1. C4GePbSi4Sn2 in Cm, monoclinic: DFT-PBEsol (remark: doubtful: the cell and its end members may not have kept one structure) energy of mixing ΔE_mix (reference states: GeSi2C2Sn and PbSi2C2Sn, both in space group Cm) 7.110 meV per atom